With transition-state theory on r2SCAN+rVV10, we obtain for the reaction HfCl4 → HfCl3* + Cl* at a full inhibitor layer of ethanol (bound by EtOH → C2H5O* + ½ H2; 5.4 per nm²), less one molecule per cell, on bare Co(0001) (1.47 nm² cell, gas at 10 Pa) (remark: not checked against measurements; from a constrained structure, not a true saddle; the inhibitors move aside, over an unknown barrier; the reference layer relaxed to a lower form; the top may be a constrained point on the way into the layer; with estimated vibrations) a log₁₀ of the Arrhenius prefactor for the surface reaction starting from the adsorbed state, in s⁻¹, at 250 °C of 12.4 and a log10 k_fwd (k_fwd in s⁻¹, adsorbed reactant) at 250 °C of 8.7.
With transition-state theory on r2SCAN+rVV10, we obtain for the reaction [C4H9S]* + InMe3 → Me* + [C4H9S]InMe2 (InMe3 = trimethylindium) at a full inhibitor layer of butanethiol (bound by BuSH + OH* → C4H9S* + H2O; 3.3 per nm²) on amorphous HfO2 film surface with an areal OH density of 6.7/nm² (1.19 nm² cell, gas at 10 Pa) (remark: not checked against measurements; from a constrained structure, not a true saddle; one patch of a glass that a learned potential made; the products lie above the transition state; with estimated vibrations) a log₁₀ of the Arrhenius prefactor for the surface reaction starting from the adsorbed state, in s⁻¹, at 250 °C of 13.2 and a log10 k_fwd (k_fwd in s⁻¹, adsorbed reactant) at 250 °C of 4.8.
With transition-state theory on r2SCAN+rVV10, we obtain for the reaction N-H* + Ru(EtCp)2 → N-Ru(EtCp)* + EtCpH (Ru(EtCp)2 = bis(ethylcyclopentadienyl)ruthenium) on β-Si3N4(0001) with a mixed termination of Si-H at 6.0 nm⁻² and NH at 6.0 nm⁻² (1.50 nm² cell, gas at 10 Pa) (remark: this method missed its lab check on sticking probabilities; with estimated vibrations) a log₁₀ of the Arrhenius prefactor for the surface reaction starting from the adsorbed state, in s⁻¹, at 250 °C of 12.6 and a log10 k_fwd (k_fwd in s⁻¹, adsorbed reactant) at 250 °C of -16.5.
Calculations on the reaction [C9H21NO3Si]H* + Ru(EtCp)2 → [C9H21NO3Si]Ru(EtCp)* + EtCpH (Ru(EtCp)2 = bis(ethylcyclopentadienyl)ruthenium) at a full inhibitor layer of (3-aminopropyl)triethoxysilane (bound by APTES → SiC9H22NO3* + ½ H2; 1.3 per nm²) on clean Ru(0001) (1.57 nm² cell, gas at 10 Pa) with transition-state theory on r2SCAN+rVV10 (remark: not checked against measurements; from a constrained structure, not a true saddle; with estimated vibrations) yield a log₁₀ of the Arrhenius prefactor for the surface reaction starting from the adsorbed state, in s⁻¹, at 250 °C of 12.8 and a log10 k_fwd (k_fwd in s⁻¹, adsorbed reactant) at 250 °C of -11.6.
With transition-state theory on r2SCAN+rVV10, we obtain for the reaction O-H* + Ru(tmm)(CO)3 → O-Ru(CO)3(tmm·H)* (Ru(tmm)(CO)3 = tricarbonyl(trimethylenemethane)ruthenium) at a full inhibitor layer of phenylphosphonic acid (bound by PhPO3H2 + OH* → PC6H6O3* + H2O; 3.4 per nm²) on amorphous SiO2 with 4.1 OH per nm² (1.45 nm² cell, gas at 10 Pa) (remark: not checked against measurements; a surface atom is drawn up, over an unknown barrier; from a constrained structure, not a true saddle; one patch of a glass that a learned potential made; the slab has a lower form; with estimated vibrations) a log₁₀ of the Arrhenius prefactor for the surface reaction starting from the adsorbed state, in s⁻¹, at 250 °C of 11.9 and a log10 k_fwd (k_fwd in s⁻¹, adsorbed reactant) at 250 °C of -34.8.
With transition-state theory on r2SCAN+rVV10, we obtain for the reaction Mo(CO)6 → Mo(CO)6* (between the inhibitors) at a full inhibitor layer of pyridine (bound by pyridine → C5H4N* + ½ H2; 4.6 per nm²), less one molecule per cell, on clean Mo(110) (1.54 nm² cell, gas at 10 Pa) (remark: not checked against measurements; from a constrained structure, not a true saddle; the top may be a constrained point on the way into the layer; with estimated vibrations) a log₁₀ of the Arrhenius prefactor for the surface reaction starting from the adsorbed state, in s⁻¹, at 250 °C of 9.4 and a log10 k_fwd (k_fwd in s⁻¹, adsorbed reactant) at 250 °C of 11.3.
Calculations on the reaction Hf(NMe2)4 → Hf(NMe2)3* + NMe2* (Hf(NMe2)4 = tetrakis(dimethylamido)hafnium) at a full inhibitor layer of aniline (bound by aniline → C6H6N* + ½ H2; 2.7 per nm²), less one molecule per cell, on clean W(110) (1.48 nm² cell, gas at 10 Pa) with transition-state theory on r2SCAN+rVV10 (remark: not checked against measurements; from a constrained structure, not a true saddle; with estimated vibrations) yield a log₁₀ of the Arrhenius prefactor for the surface reaction starting from the adsorbed state, in s⁻¹, at 250 °C of 8.2 and a log10 k_fwd (k_fwd in s⁻¹, adsorbed reactant) at 250 °C of -3.6.
With transition-state theory on r2SCAN+rVV10, we obtain for the reaction [C4H11Si]* + Ru(tmm)(CO)3 → [C4H11Si]Ru(tmm)(CO)2* + CO (Ru(tmm)(CO)3 = tricarbonyl(trimethylenemethane)ruthenium) at a full inhibitor layer of butylsilane (bound by SiH3(nBu) → SiC4H11* + ½ H2; 5.6 per nm²), less one molecule per cell, on clean TiN (100) facet (1.78 nm² cell, gas at 10 Pa) (remark: not checked against measurements; from a constrained structure, not a true saddle; with estimated vibrations) a log₁₀ of the Arrhenius prefactor for the surface reaction starting from the adsorbed state, in s⁻¹, at 250 °C of 11.3 and a log10 k_fwd (k_fwd in s⁻¹, adsorbed reactant) at 250 °C of -32.3.
Calculations on the reaction Ru(acac)2(CO)2 → Ru(acac)(CO)2* + acac* (opening one of the surface's Si-Si bonds; Ru(acac)2(CO)2 = bis(acetylacetonato)dicarbonylruthenium) on H-passivated Si(100)-2×1 with each dimer atom bonded to one H (2.36 nm² cell, gas at 10 Pa) with transition-state theory on r2SCAN+rVV10 (remark: this method missed its lab check on sticking probabilities; a higher saddle may lie on the way; a lower path may exist; the saddle may be that of another motion; with estimated vibrations) yield a log₁₀ of the Arrhenius prefactor for the surface reaction starting from the adsorbed state, in s⁻¹, at 250 °C of 12.8 and a log10 k_fwd (k_fwd in s⁻¹, adsorbed reactant) at 250 °C of -2.5.
Calculations on the reaction Ru(PhEt)(Et-chd) → Ru(PhEt)* + Et-chd* (Ru(PhEt)(Et-chd) = (1-ethyl-1,4-cyclohexadiene)(ethylbenzene)ruthenium) at a full inhibitor layer of pyridine (bound by pyridine → C5H4N* + ½ H2; 4.7 per nm²) on clean Cu(111) (1.48 nm² cell, gas at 10 Pa) with transition-state theory on r2SCAN+rVV10 (remark: not checked against measurements; a surface atom is drawn up, over an unknown barrier; from a constrained structure, not a true saddle; its electronic state is in doubt; with estimated vibrations) yield a log₁₀ of the Arrhenius prefactor for the surface reaction starting from the adsorbed state, in s⁻¹, at 250 °C of 15.9 and a log10 k_fwd (k_fwd in s⁻¹, adsorbed reactant) at 250 °C of -23.6.
Calculations on the reaction MoO2Cl2 → MoOCl2* + O* at a full inhibitor layer of butanethiol (bound by BuSH → C4H9S* + H*; 4.4 per nm²), less one molecule per cell, on bare NiSi(010), in the setting Pnma, whose b is the shortest axis (1.13 nm² cell, gas at 10 Pa) with transition-state theory on r2SCAN+rVV10 (remark: not checked against measurements; from a constrained structure, not a true saddle; the rate leaves out the wait in a deeper state, so may be far too fast; the reference layer relaxed to a lower form; the slab has a lower form; the top may be a constrained point on the way into the layer; with estimated vibrations) yield a log₁₀ of the Arrhenius prefactor for the surface reaction starting from the adsorbed state, in s⁻¹, at 400 °C of 12.2 and a log10 k_fwd (k_fwd in s⁻¹, adsorbed reactant) at 400 °C of 9.7.
With transition-state theory on r2SCAN+rVV10, we obtain for the reaction [C6H6N]* + Ru(tmm)(CO)3 → [C6H6N]Ru(tmm)(CO)2* + CO (Ru(tmm)(CO)3 = tricarbonyl(trimethylenemethane)ruthenium) at a full inhibitor layer of aniline (bound by aniline + OH* → C6H6N* + H2O; 4.3 per nm²), less one molecule per cell, on amorphous InGaZnO4 film surface with an areal OH density of 6.9/nm² (1.16 nm² cell, gas at 10 Pa) (remark: not checked against measurements; a higher saddle may lie on the way; a spectator ligand has slipped on or left its metal; one patch of a glass that a learned potential made; the slab has a lower form; with estimated vibrations) a log₁₀ of the Arrhenius prefactor for the surface reaction starting from the adsorbed state, in s⁻¹, at 250 °C of 12.9 and a log10 k_fwd (k_fwd in s⁻¹, adsorbed reactant) at 250 °C of -18.9.
Calculations on the reaction O-H* + hexyne → O-(hexyne·H)* (hexyne = 3-hexyne) on OH-terminated disordered RuO2 layer on Ru(0001) at 3.8 OH/nm², modelling native ruthenium oxide (1.57 nm² cell, gas at 10 Pa) with transition-state theory on r2SCAN+rVV10 (remark: this method missed its lab check on sticking probabilities; a structure isn't fully relaxed; one patch of a glass that a learned potential made; other bonds change too; the path was followed in a higher electronic state; with estimated vibrations) yield a log₁₀ of the Arrhenius prefactor for the surface reaction starting from the adsorbed state, in s⁻¹, at 250 °C of 13.8 and a log10 k_fwd (k_fwd in s⁻¹, adsorbed reactant) at 250 °C of -0.7.
Calculations on the reaction [C4H9S]* + Hf(NMe2)4 → NMe2* + [C4H9S]Hf(NMe2)3 (Hf(NMe2)4 = tetrakis(dimethylamido)hafnium) at a full inhibitor layer of butanethiol (bound by BuSH → C4H9S* + H*; 3.6 per nm²), less one molecule per cell, on pristine Si–Co–Si trilayer-terminated CoSi2(111) (1.10 nm² cell, gas at 10 Pa) with transition-state theory on r2SCAN+rVV10 (remark: not checked against measurements; with estimated vibrations) yield a log₁₀ of the Arrhenius prefactor for the surface reaction starting from the adsorbed state, in s⁻¹, at 250 °C of 7.4 and a log10 k_fwd (k_fwd in s⁻¹, adsorbed reactant) at 250 °C of -5.6.
Calculations on the reaction N-H* + Hf(NMe2)4 → N-Hf(NMe2)3* + HNMe2 (Hf(NMe2)4 = tetrakis(dimethylamido)hafnium) at a full inhibitor layer of (dimethylamino)trimethylsilane (bound by SiMe3(NMe2) + H* → SiC3H9* + C2H7N; 2.5 per nm²), less one molecule per cell, on amorphous Si2N2O slab bearing NH2 (1.7 nm⁻²), OH (3.4 nm⁻²) and NH (3.4 nm⁻²) (1.18 nm² cell, gas at 10 Pa) with transition-state theory on r2SCAN+rVV10 (remark: not checked against measurements; its edge-sharing tetrahedra may be unusually reactive; one patch of a glass that a learned potential made; the slab has a lower form; with estimated vibrations) yield a log₁₀ of the Arrhenius prefactor for the surface reaction starting from the adsorbed state, in s⁻¹, at 250 °C of 6.0 and a log10 k_fwd (k_fwd in s⁻¹, adsorbed reactant) at 250 °C of -7.1.
With transition-state theory on r2SCAN+rVV10, we obtain for the reaction [C4H9S]* + Hf(NMe2)4 → NMe2* + [C4H9S]Hf(NMe2)3 (Hf(NMe2)4 = tetrakis(dimethylamido)hafnium) at a full inhibitor layer of butanethiol (bound by BuSH + OH* → C4H9S* + H2O; 5.5 per nm²), less one molecule per cell, on hydroxylated wurtzite ZnO(0001), with 5.6 bridging OH per nm² (1.44 nm² cell, gas at 10 Pa) (remark: not checked against measurements; from a constrained structure, not a true saddle; the polar slab has an unscreened field; with estimated vibrations) a log₁₀ of the Arrhenius prefactor for the surface reaction starting from the adsorbed state, in s⁻¹, at 250 °C of 7.7.